Relaxed structures from a DFT study of interstitial O near the interface of amorphous HfO2 on amorphous In3GaZn2O8

They can include metastable forms and reference structures, such as a clean host or a free molecule. Learned potentials proposed many of the starting structures, and made any amorphous part.

A periodic cell (Ga10Hf40In30O161Zn20, charge +1, net moment 1 μB), relaxed in r2SCAN:
261
Lattice="11 0 0 0 11 0 0 0 26.6804" pbc="T T T"
In 1.767 9.243 0.212
O 4.382 5.746 0.336
O 5.074 10.996 0.471
Ga 0.836 4.077 0.749
O 3.498 8.26 0.723
In 9.601 1.796 0.918
O 10.525 5.417 0.908
Zn 5.214 1.839 1.09
O 0.376 7.824 1.131
O 7.007 5.175 1.427
Zn 6.807 7.15 1.36
O 8.812 7.234 1.475
O 7.078 9.885 1.564
In 9.874 9.373 1.773
In 1.966 0.981 1.936
O 0.625 2.598 1.917
O 0.829 10.225 1.903
O 1.933 5.067 1.981
In 4.827 9.522 1.981
In 3.648 6.499 2.108
In 8.898 5.232 2.346
O 9.255 0.339 2.432
O 3.647 2.177 2.417
Ga 0.727 6.473 2.411
O 7.774 9.03 2.387
O 6.466 2.287 2.599
Zn 5.906 4.099 2.553
O 9.195 3.175 2.726
Zn 7.303 0.518 2.767
O 5.377 7.595 2.753
O 3.17 10.453 2.967
Zn 3.022 3.796 3.286
O 2.116 7.364 3.275
O 4.576 5.034 3.496
O 10.476 5.971 3.656
O 5.751 10.679 3.667
In 1.606 9.276 3.752
Zn 4.253 0.904 3.884
O 10.342 9.07 3.902
In 0.027 3.328 3.991
Zn 7.879 2.616 4.058
O 7.849 5.593 4.216
O 0.7 1.248 4.282
In 9.966 0.094 4.527
In 5.736 6.582 4.683
In 9.239 7.384 4.699
O 1.858 3.96 4.779
O 8.014 0.704 4.871
O 7.275 8.036 5.027
In 6.615 9.891 5.418
O 3.49 1.347 5.536
O 9.736 3.63 5.587
O 7.028 3.112 5.716
O 3.812 6.927 5.686
O 1.869 9.333 5.803
Ga 8.038 4.695 5.885
In 2.599 5.263 6.234
In 1.532 1.13 6.265
O 6.288 5.517 6.386
O 4.745 9.7 6.429
O 10.64 0.033 6.533
O 9.904 7.954 6.568
Ga 3.352 8.465 6.583
Zn 5.472 3.588 6.923
Ga 4.247 0.417 6.958
In 7.621 1.445 6.956
Zn 0.324 9.173 7.009
O 7.513 10.381 7.22
O 5.568 1.574 7.437
O 8.836 5.337 7.429
O 3.803 4.252 7.533
O 0.985 5.533 7.458
In 10.558 3.974 7.658
O 2.713 0.302 7.934
O 0.839 2.263 7.924
Ga 9.134 7.075 7.953
O 9.07 2.341 8.076
Zn 6.326 6.088 8.194
O 2.82 8.085 8.302
In 10.29 0.581 8.578
O 7.521 7.573 8.748
O 6.324 4.097 8.816
O 0.486 9.771 8.879
Zn 1.445 6.71 8.98
In 7.024 9.694 9.116
O 10.408 7.031 9.291
Zn 2.113 1.95 9.371
Zn 5.422 1.326 9.463
In 4.299 4.469 9.595
In 2.615 9.799 9.553
O 4.98 10.39 9.596
O 7.294 1.209 9.71
O 9.046 10.037 9.746
In 8.007 3.366 9.765
O 10.031 4.252 9.794
O 5.255 6.443 9.838
O 3.976 2.446 9.892
O 2.625 5.656 10.243
Ga 10.502 8.804 10.274
O 10.425 1.216 10.525
O 1.327 8.031 10.729
O 2.302 0.467 10.756
Ga 9.79 5.914 10.786
In 6.995 7.072 11.021
In 3.733 7.209 11.113
O 1.646 2.975 11.197
O 7.992 5.268 11.171
O 6.647 9.103 11.187
In 8.53 0.576 11.271
O 9.158 7.667 11.338
In 10.597 3.047 11.596
O 3.541 9.173 11.599
Ga 5.149 10.137 11.576
O 8.487 2.703 11.778
Zn 0.754 0.396 11.862
In 3.551 1.928 11.942
O 4.053 4.092 12.081
In 2.019 4.802 12.122
O 10.79 9.706 12.09
O 5.431 0.904 12.23
O 10.857 5.249 12.185
O 5.375 6.781 12.546
In 1.329 8.362 12.807
Zn 8.046 4.226 12.909
In 9.116 8.803 13.11
O 8.065 10.71 13.06
O 10.806 1.522 13.16
O 2.574 6.607 13.201
Ga 4.978 5.116 13.262
O 2.6 1.005 13.58
O 5.2 9.867 13.68
O 6.391 4.11 13.8
O 10.697 7.519 13.89
O 1.221 3.943 13.969
Zn 5.86 8.059 13.993
O 7.709 7.695 14.066
Hf 6.354 0.435 14.224
Zn 3.375 10.377 14.342
O 9.191 4.611 14.419
Hf 10.969 5.606 14.389
Zn 9.766 0.729 14.68
Hf 1.172 2.044 14.695
O 2.231 8.782 14.694
O 4.306 5.305 14.999
O 5.191 1.945 15.094
O 8.069 0.454 15.41
Hf 3.138 6.998 15.351
O 0.471 10.956 15.385
Zn 8.28 6.721 15.569
O 10.421 2.437 15.671
O 4.892 7.989 15.682
Hf 5.808 3.911 15.771
O 1.485 5.931 15.846
O 2.455 2.388 16.231
O 5.843 10.774 16.181
O 9.995 5.969 16.267
O 3.107 10.73 16.298
O 7.472 2.822 16.385
Hf 9.246 3.876 16.43
O 6.936 5.468 16.387
Hf 1.354 9.752 16.664
Hf 4.33 1.219 16.843
O 7.64 7.96 17.049
Hf 5.813 8.952 17.207
Hf 7.785 0.936 17.328
O 2.515 7.839 17.31
O 4.642 3.43 17.351
O 10.803 8.305 17.378
O 0.14 4.127 17.595
Hf 0.644 6.434 17.663
O 9.483 10.698 17.665
Hf 2.022 3.331 17.913
O 9.24 2.093 18.25
O 8.622 4.661 18.218
O 5.932 1.291 18.311
Hf 9.041 8.822 18.332
Hf 7.07 6.033 18.351
O 5.302 7.401 18.433
O 4.489 9.915 18.541
O 7.226 10.046 18.525
O 1.29 10.678 18.481
O 3.356 1.891 18.678
O 2.19 5.196 18.731
O 0.89 2.149 19.127
Hf 10.484 0.574 19.23
Hf 3.581 8.158 19.331
Hf 5.226 3.013 19.428
Hf 10.052 3.687 19.424
O 5.977 4.83 19.364
O 10.68 5.879 19.51
O 8.347 7.199 19.487
O 1.469 7.725 19.74
O 10.003 9.488 20.012
Hf 5.914 10.731 20.041
Hf 2.502 0.672 20.083
O 6.821 2.436 20.484
Hf 1.527 5.787 20.641
O 4.516 1.06 20.73
O 9.819 1.951 20.706
O 8.717 4.512 20.726
O 3.617 6.622 20.672
O 2.727 9.701 20.733
O 5.123 9.079 20.939
O 0.639 0.19 21.01
O 0.482 4.002 21.047
O 4.269 3.708 21.131
Hf 9.305 6.355 21.125
Hf 0.707 9.079 21.191
O 7.371 10.707 21.373
O 2.293 1.935 21.709
O 0.107 6.985 21.894
Hf 7.49 3.482 21.961
Hf 0.312 2.153 22.068
O 8.029 7.619 22.08
Hf 4.403 5.503 22.194
O 6.415 5.204 22.373
O 2.268 5.633 22.543
Hf 4.137 2.167 22.633
Hf 3.92 9.137 22.575
Hf 8.223 9.532 22.622
O 1.97 8.567 22.835
O 10.232 9.406 22.8
O 4.16 0.041 23.105
O 8.864 5.372 23.073
O 6.184 2.375 23.232
O 8.903 2.608 23.254
O 4.829 7.369 23.29
O 4.047 4.074 23.625
O 0.596 0.672 23.734
O 0.436 3.249 23.816
Hf 7.256 6.586 23.772
Hf 1.364 6.865 23.815
O 7.275 8.67 24.248
O 8.609 10.902 24.243
O 3.202 1.862 24.546
Hf 9.731 4.211 24.521
Hf 7.532 1.719 24.632
Hf 10.502 10.264 24.686
O 6.128 0.191 24.848
O 10.948 5.899 24.903
O 3.765 9.207 24.877
O 5.78 5.79 25.011
O 2.825 6.334 25.069
Hf 4.123 0.144 25.236
Hf 1.174 1.909 25.265
O 0.542 8.508 25.251
O 8.061 3.503 25.474
O 8.411 6.274 25.454
Hf 3.872 4.312 25.593
Hf 4.519 7.385 25.586
Hf 7.259 9.926 25.98
O 10.851 0.563 26.214
O 10.598 3.127 26.211
O 5.293 3.113 26.334
O 2.174 3.522 26.282
Zn 6.738 4.616 26.286
Hf 10.011 7.099 26.325
O 9.237 9.191 26.32
O 2.395 0.318 26.489
O 7.919 0.946 26.571
O 6.121 8.287 26.593

A periodic cell (Ga10Hf40In30O161Zn20, charge +1, net moment 1 μB), relaxed in r2SCAN:
261
Lattice="11 0 0 0 11 0 0 0 26.6804" pbc="T T T"
In 1.749 9.23 0.235
O 4.376 5.741 0.322
O 5.073 10.982 0.511
Ga 0.838 4.061 0.732
O 3.501 8.257 0.727
O 10.511 5.372 0.923
In 9.634 1.815 0.954
Zn 5.048 1.832 1.074
O 0.452 7.747 1.097
O 7.017 5.328 1.443
Zn 6.942 7.437 1.489
O 7.427 9.635 1.48
O 8.9 7.335 1.593
In 9.641 9.381 1.799
In 1.875 0.935 1.944
O 0.571 2.596 1.914
O 0.718 10.193 1.856
O 1.968 5.02 1.958
In 4.869 9.493 1.968
In 3.667 6.502 2.082
Zn 7.221 0.405 2.252
Zn 5.881 4.081 2.309
O 3.551 2.144 2.404
In 8.88 5.266 2.364
Ga 0.764 6.421 2.368
O 9.234 0.385 2.495
O 6.411 2.252 2.504
O 9.12 3.2 2.786
O 5.388 7.596 2.806
O 3.133 10.41 2.926
Zn 2.993 3.777 3.281
O 2.132 7.308 3.288
O 4.594 4.967 3.422
O 5.77 10.724 3.54
O 10.579 5.835 3.656
In 1.578 9.232 3.695
Zn 4.218 0.867 3.828
O 10.399 9.078 3.883
Zn 7.713 2.419 3.961
In 10.972 3.364 3.984
O 0.646 1.274 4.272
O 7.934 5.726 4.307
O 7.731 8.494 4.334
In 9.927 0.078 4.535
In 5.633 6.451 4.652
In 9.458 7.32 4.68
O 1.846 3.9 4.805
O 8.009 0.727 4.974
In 6.572 10.034 5.343
O 3.477 1.374 5.484
O 6.919 7.932 5.492
O 7.055 3.107 5.698
O 9.793 3.694 5.664
O 3.781 6.877 5.712
O 1.851 9.277 5.765
Ga 8.103 4.662 5.851
In 1.508 1.217 6.219
In 2.567 5.232 6.228
O 6.216 5.405 6.385
O 4.694 9.75 6.357
O 10.65 0.05 6.54
Ga 3.346 8.463 6.545
O 9.916 7.953 6.575
Ga 4.209 0.449 6.912
Zn 5.493 3.575 6.873
In 7.641 1.445 6.994
Zn 0.343 9.197 6.995
O 7.43 10.384 7.214
O 5.547 1.609 7.401
O 3.813 4.2 7.506
O 8.762 5.345 7.46
O 0.995 5.539 7.491
In 10.549 3.996 7.697
O 2.689 0.344 7.908
O 0.839 2.292 7.928
Ga 9.119 7.083 7.946
O 9.08 2.346 8.114
Zn 6.377 6.05 8.184
O 2.838 8.1 8.288
In 10.324 0.589 8.581
O 6.319 4.077 8.811
O 7.508 7.565 8.751
O 0.497 9.769 8.881
Zn 1.452 6.741 8.989
In 7.007 9.681 9.097
O 10.392 7.031 9.285
Zn 5.407 1.322 9.433
Zn 2.119 1.948 9.357
In 2.638 9.816 9.519
In 4.308 4.466 9.583
O 4.956 10.396 9.588
O 7.276 1.211 9.695
O 9.042 10.038 9.728
In 8.001 3.372 9.776
O 10.03 4.258 9.811
O 5.265 6.426 9.828
O 3.974 2.448 9.888
O 2.634 5.646 10.231
Ga 10.502 8.806 10.266
O 10.43 1.206 10.542
O 2.301 0.466 10.742
O 1.31 8 10.721
Ga 9.791 5.924 10.791
In 6.994 7.073 11.02
In 3.742 7.202 11.099
O 1.64 2.963 11.2
O 7.994 5.268 11.178
O 6.632 9.107 11.166
In 8.515 0.565 11.251
O 9.154 7.676 11.337
In 10.591 3.047 11.605
O 3.529 9.164 11.583
Ga 5.135 10.136 11.571
O 8.482 2.694 11.776
Zn 0.769 0.399 11.871
In 3.557 1.93 11.936
O 4.051 4.085 12.084
In 2.02 4.796 12.116
O 10.807 9.705 12.088
O 5.426 0.9 12.226
O 10.859 5.246 12.186
O 5.377 6.776 12.54
In 1.334 8.343 12.796
Zn 8.042 4.219 12.913
In 9.13 8.801 13.114
O 8.074 10.707 13.053
O 10.79 1.513 13.168
O 2.58 6.592 13.192
Ga 4.975 5.114 13.265
O 2.581 0.982 13.551
O 5.199 9.862 13.668
O 6.386 4.1 13.797
O 10.7 7.504 13.885
O 1.214 3.917 13.961
Zn 5.862 8.054 13.989
O 7.713 7.691 14.057
Hf 6.352 0.429 14.227
Zn 3.375 10.364 14.338
O 9.201 4.578 14.416
Hf 10.971 5.589 14.392
Zn 9.757 0.704 14.671
Hf 1.187 2.018 14.698
O 2.232 8.773 14.678
O 4.311 5.302 15.004
O 5.186 1.934 15.089
O 8.067 0.428 15.41
Hf 3.133 6.995 15.353
O 0.473 10.954 15.381
Zn 8.284 6.727 15.568
O 10.401 2.419 15.652
O 4.892 7.984 15.673
Hf 5.807 3.9 15.773
O 1.483 5.916 15.838
O 2.45 2.379 16.227
O 5.841 10.764 16.174
O 9.989 5.958 16.263
O 3.104 10.728 16.283
O 7.469 2.802 16.381
Hf 9.229 3.878 16.446
O 6.965 5.441 16.381
Hf 1.357 9.739 16.674
Hf 4.337 1.203 16.854
O 7.641 7.949 17.045
Hf 5.812 8.942 17.204
Hf 7.791 0.923 17.332
O 4.641 3.411 17.346
O 2.503 7.836 17.285
O 10.802 8.297 17.372
O 0.14 4.103 17.577
Hf 0.653 6.43 17.666
O 9.485 10.691 17.665
Hf 2.029 3.322 17.917
O 9.251 2.091 18.234
O 8.625 4.653 18.229
O 5.943 1.277 18.315
Hf 7.071 6.032 18.349
Hf 9.044 8.813 18.336
O 5.308 7.389 18.424
O 4.492 9.908 18.522
O 7.228 10.032 18.521
O 1.295 10.673 18.472
O 3.363 1.876 18.677
O 2.189 5.189 18.716
O 0.898 2.14 19.124
Hf 10.492 0.564 19.233
O 5.982 4.815 19.341
Hf 5.24 2.998 19.443
Hf 10.065 3.679 19.435
Hf 3.6 8.15 19.364
O 10.685 5.867 19.499
O 8.349 7.19 19.487
O 1.486 7.716 19.732
O 10.017 9.484 19.997
Hf 5.91 10.702 20.043
Hf 2.509 0.668 20.094
O 6.833 2.433 20.5
Hf 1.536 5.779 20.646
O 4.525 1.038 20.728
O 9.828 1.942 20.702
O 8.73 4.496 20.738
O 3.627 6.584 20.658
O 2.724 9.7 20.731
O 5.095 9.038 20.907
O 0.643 0.181 21.005
O 0.5 3.99 21.036
O 4.287 3.688 21.136
Hf 9.304 6.345 21.138
Hf 0.708 9.069 21.194
O 7.343 10.661 21.391
O 2.307 1.919 21.72
O 0.111 6.973 21.88
Hf 7.503 3.469 21.991
Hf 0.322 2.14 22.081
O 8.039 7.611 22.089
Hf 4.41 5.488 22.212
O 6.426 5.192 22.376
O 2.273 5.625 22.54
Hf 4.162 2.145 22.649
Hf 3.916 9.121 22.585
Hf 8.216 9.523 22.667
O 1.974 8.549 22.818
O 10.231 9.397 22.794
O 4.204 0.02 23.111
O 8.876 5.366 23.084
O 6.204 2.348 23.258
O 8.915 2.602 23.277
O 4.819 7.359 23.271
O 4.059 4.049 23.626
O 0.619 0.663 23.72
O 0.45 3.245 23.811
Hf 7.277 6.576 23.793
Hf 1.37 6.854 23.832
O 7.285 8.636 24.27
O 8.627 10.908 24.26
Hf 9.737 4.197 24.542
O 3.241 1.835 24.56
Hf 7.543 1.694 24.68
Hf 10.522 10.241 24.69
O 6.147 0.181 24.927
O 10.95 5.894 24.912
O 3.753 9.183 24.857
O 5.777 5.781 24.988
O 2.825 6.295 25.061
Hf 4.14 0.105 25.249
O 0.595 8.493 25.228
Hf 1.189 1.887 25.259
O 8.057 3.496 25.496
O 8.417 6.239 25.498
Hf 3.88 4.306 25.598
Hf 4.519 7.373 25.584
Hf 7.295 9.873 26.077
O 10.854 0.566 26.196
O 10.609 3.111 26.195
O 9.305 9.136 26.224
O 2.184 3.497 26.278
Zn 6.819 4.731 26.3
O 5.31 3.179 26.425
Hf 10.045 7.1 26.355
O 2.399 0.302 26.491
O 6.066 8.269 26.573
O 7.938 0.946 26.655

A periodic cell (Ga10Hf40In30O161Zn20, charge +1, net moment 1 μB), relaxed in r2SCAN:
261
Lattice="11 0 0 0 11 0 0 0 26.6804" pbc="T T T"
In 1.698 9.231 0.221
O 4.373 5.751 0.293
O 5.028 0.095 0.514
Ga 0.846 4.11 0.714
O 3.45 8.255 0.67
In 9.695 1.862 0.949
O 10.493 5.397 0.895
Zn 4.967 1.949 1.081
O 0.363 7.808 1.121
O 7.015 5.282 1.416
Zn 6.887 7.351 1.398
O 7.407 9.683 1.408
O 8.822 7.348 1.569
In 1.865 0.962 1.838
In 9.615 9.376 1.788
In 4.836 9.493 1.805
Zn 7.278 0.555 1.85
O 0.593 2.64 1.904
O 1.943 5.111 1.922
O 0.744 10.213 1.899
In 3.675 6.524 2.065
In 8.892 5.253 2.344
O 9.254 0.402 2.438
O 3.48 2.242 2.373
Ga 0.734 6.491 2.404
O 6.422 2.227 2.469
Zn 5.963 4.096 2.465
O 5.383 7.654 2.729
O 9.129 3.176 2.769
O 3.203 10.455 2.907
Zn 2.981 3.91 3.249
O 2.138 7.38 3.249
O 4.622 5.034 3.422
O 6.129 10.524 3.375
O 10.51 5.936 3.65
In 1.579 9.286 3.699
Zn 3.822 1.048 3.886
O 10.281 9.076 3.869
Zn 7.734 2.326 3.965
In 10.986 3.355 4.008
O 7.885 5.635 4.224
O 5.6 0.384 4.306
O 0.703 1.272 4.287
In 9.97 0.108 4.498
O 1.835 4.026 4.745
In 5.752 6.588 4.655
In 9.252 7.366 4.674
O 7.28 8.092 4.88
O 8.064 0.644 5.017
O 3.397 1.448 5.635
O 7.028 3.094 5.637
O 9.774 3.644 5.649
In 6.785 9.881 5.592
O 3.828 6.929 5.658
Ga 8.07 4.649 5.84
O 1.874 9.333 5.755
In 2.597 5.275 6.232
In 1.47 1.123 6.321
O 6.303 5.511 6.352
O 4.782 9.714 6.38
O 10.635 0.015 6.537
Ga 3.369 8.477 6.542
O 9.882 7.957 6.553
Ga 4.242 0.422 6.937
Zn 5.483 3.589 6.872
In 7.629 1.491 6.971
Zn 0.333 9.16 6.989
O 5.573 1.563 7.429
O 8.808 5.327 7.427
O 7.598 10.418 7.377
O 3.821 4.254 7.504
O 0.993 5.535 7.469
In 10.559 3.979 7.687
O 2.724 0.255 7.938
Ga 9.137 7.058 7.944
O 0.822 2.253 7.972
O 9.072 2.34 8.114
Zn 6.365 6.054 8.175
O 2.822 8.088 8.259
In 10.245 0.544 8.591
O 7.524 7.567 8.745
O 6.334 4.077 8.792
O 0.468 9.751 8.867
Zn 1.457 6.713 8.981
In 7.031 9.674 9.204
O 10.404 7.019 9.286
Zn 2.107 1.928 9.391
Zn 5.423 1.306 9.453
In 2.609 9.777 9.548
In 4.307 4.452 9.564
O 4.987 10.372 9.632
O 7.287 1.227 9.77
In 8.002 3.359 9.789
O 10.037 4.247 9.808
O 5.272 6.419 9.828
O 9.05 10.026 9.819
O 3.978 2.433 9.886
O 2.642 5.644 10.236
Ga 10.507 8.785 10.279
O 10.436 1.207 10.53
O 1.332 8.015 10.707
O 2.313 0.443 10.762
Ga 9.799 5.903 10.787
In 6.999 7.039 11.024
In 3.761 7.186 11.11
O 1.656 2.958 11.206
O 7.998 5.245 11.174
O 6.625 9.059 11.236
In 8.547 0.589 11.309
O 9.161 7.645 11.343
In 10.611 3.038 11.601
O 3.527 9.142 11.615
Ga 5.132 10.119 11.603
O 8.509 2.704 11.806
Zn 0.761 0.38 11.864
In 3.561 1.918 11.942
O 4.058 4.072 12.086
In 2.031 4.791 12.116
O 10.812 9.684 12.097
O 10.871 5.243 12.186
O 5.429 0.889 12.25
O 5.383 6.753 12.549
In 1.354 8.348 12.795
Zn 8.054 4.224 12.923
In 9.13 8.787 13.111
O 8.066 10.684 13.072
O 10.809 1.502 13.162
O 2.584 6.591 13.201
Ga 4.981 5.093 13.267
O 2.606 0.993 13.579
O 5.198 9.849 13.686
O 6.397 4.091 13.804
O 10.717 7.507 13.887
O 1.228 3.929 13.964
Zn 5.873 8.043 13.986
O 7.721 7.674 14.06
Hf 6.356 0.421 14.226
Zn 3.375 10.366 14.342
O 9.2 4.61 14.424
Hf 10.983 5.596 14.387
Zn 9.773 0.716 14.688
Hf 1.178 2.033 14.69
O 2.239 8.768 14.695
O 4.312 5.289 15.003
O 5.199 1.935 15.098
Hf 3.148 6.985 15.35
O 8.072 0.454 15.409
O 0.477 10.944 15.383
Zn 8.291 6.705 15.564
O 10.428 2.427 15.67
O 4.904 7.971 15.676
Hf 5.815 3.899 15.773
O 1.496 5.916 15.845
O 2.462 2.377 16.225
O 5.847 10.76 16.177
O 10.006 5.961 16.269
O 3.112 10.719 16.296
O 7.48 2.816 16.39
Hf 9.255 3.868 16.429
O 6.944 5.457 16.383
Hf 1.359 9.737 16.656
Hf 4.335 1.206 16.84
O 7.649 7.952 17.038
Hf 5.823 8.94 17.198
Hf 7.792 0.929 17.326
O 2.527 7.827 17.306
O 4.645 3.423 17.35
O 10.812 8.296 17.369
O 0.145 4.114 17.592
Hf 0.649 6.423 17.656
O 9.49 10.688 17.654
Hf 2.029 3.321 17.906
O 9.248 2.082 18.248
O 8.628 4.651 18.219
O 5.939 1.28 18.305
Hf 7.074 6.024 18.344
Hf 9.048 8.813 18.32
O 5.312 7.389 18.424
O 4.499 9.905 18.53
O 7.235 10.036 18.52
O 1.296 10.665 18.472
O 3.363 1.881 18.669
O 2.195 5.188 18.718
O 0.898 2.136 19.121
Hf 10.49 0.563 19.22
Hf 3.587 8.146 19.317
Hf 5.235 3.001 19.419
Hf 10.058 3.677 19.419
O 5.99 4.817 19.36
O 10.683 5.872 19.501
O 8.352 7.192 19.477
O 1.473 7.717 19.73
O 10.009 9.482 19.999
Hf 5.921 10.716 20.033
Hf 2.509 0.66 20.067
O 6.824 2.418 20.488
Hf 1.534 5.779 20.627
O 3.624 6.601 20.642
O 4.523 1.046 20.715
O 9.823 1.94 20.702
O 8.73 4.498 20.733
O 2.735 9.694 20.717
O 5.129 9.065 20.927
O 0.647 0.179 20.996
O 0.497 3.991 21.027
O 4.272 3.692 21.112
Hf 9.307 6.349 21.113
Hf 0.712 9.072 21.174
O 7.372 10.691 21.375
O 2.306 1.918 21.699
O 0.106 6.979 21.884
Hf 0.326 2.144 22.049
Hf 7.497 3.465 21.96
O 8.036 7.614 22.069
Hf 4.406 5.491 22.171
O 6.42 5.188 22.357
O 2.273 5.632 22.522
Hf 4.149 2.154 22.616
Hf 3.92 9.138 22.557
Hf 8.221 9.525 22.63
O 1.97 8.562 22.809
O 10.229 9.405 22.789
O 4.209 0.04 23.095
O 8.871 5.372 23.074
O 6.195 2.354 23.248
O 8.895 2.601 23.269
O 4.802 7.359 23.259
O 4.048 4.058 23.598
O 0.605 0.674 23.704
O 0.44 3.254 23.788
Hf 7.268 6.567 23.76
Hf 1.349 6.864 23.793
O 7.268 8.631 24.236
O 8.61 10.904 24.259
O 3.214 1.845 24.533
Hf 9.73 4.203 24.518
Hf 7.523 1.72 24.655
Hf 10.52 10.252 24.668
O 3.767 9.209 24.833
O 6.15 0.182 24.929
O 10.936 5.902 24.895
O 5.771 5.786 24.969
O 2.804 6.303 25.039
Hf 4.137 0.132 25.222
Hf 1.181 1.912 25.223
O 0.585 8.497 25.213
O 8.059 3.505 25.488
O 8.393 6.273 25.48
Hf 4.491 7.372 25.523
Hf 3.87 4.32 25.563
Hf 7.316 9.841 25.985
O 10.862 0.581 26.19
O 10.626 3.141 26.176
O 9.308 9.146 26.199
O 5.305 3.147 26.32
O 2.192 3.5 26.279
Zn 6.768 4.691 26.285
Hf 10.022 7.096 26.334
O 2.384 0.291 26.463
O 6.019 8.312 26.555
O 7.957 0.976 26.651
